A sheet of RhAsI [P3m1] (3 layers) was studied in r²SCAN, where its theoretical band gap equals 0.00 eV.